Computed values

| Compound | Symmetry | Theory | Remark | Atomic oxygen adsorption energy minus OOH adsorption energy from the r²SCAN meta-GGA [eV] |
|---|---|---|---|---|
| Cu2GeTe2Se | Imm2, #44 | r²SCAN | −2.01 eV on another face | -2.33 |